When gaseous S(OEt)2⁺ (doublet, cation of: diethoxosulfur) is calculated with ωB97X-D3(BJ), the shortest S–O bond length (central atom to ligand) is 1.529 angstrom, the max. central atom-ligand distance d(S-O) is 1.556 angstrom and the angle between two S–O bonds is 105 °.